Y5Sn2Sb2 [Cmce] by r2SCAN+rVV10 => magnetic moment 0.12 μB/atom
Ta2V4In3C3 [C2/c] by r²SCAN => magnetic moment 0.00 μB/atom